Within MACE-MPA-0 (machine-learned potential), tetragonal LiZrPt2 (space group P4/mmm) (remark: without LO-TO splitting) is found to have a top zone-centre optical mode of 441 cm-1.